Computed values

[r2SCAN] Cd2SrO3(103) surface (space group Immm, no. 71) (remark: may be polar): surface energy = 1.0 J/m²